Computed values

## amorphous HfO<sub>2</sub> with 6.7 × 10¹⁴ F atoms/cm², reaction MoO2Cl2 → MoO2Cl* + Cl* at a full inhibitor layer of (dimethylamino)trimethylsilane (bound by SiMe3(NMe2) + F* → C2H6N* + SiC3H9F; 2.5 per nm²), less one molecule per cell,, A = 1.19 nm² per cell
ωB97M-V//r²SCAN+rVV10 results
remark: not checked against measurements; one patch of a glass that a learned potential made; the slab has a lower form
ΔE<sub>TS</sub> (vs. separated reactants): -0.62 eV
surface reaction barrier starting from the adsorbed state: 0.73 eV
change in transition-state energy due to the inhibitor (inhibited − uninhibited, most favorable site on each): 0.33 eV
reaction energy to the adsorbed products, relative to the separated reactants: -1.18 eV